First-principles data

compound; symmetry; theory; energy separation between the two highest valence bands [eV]
C9H5O5Re; P-1; r²SCAN+rVV10; 0.01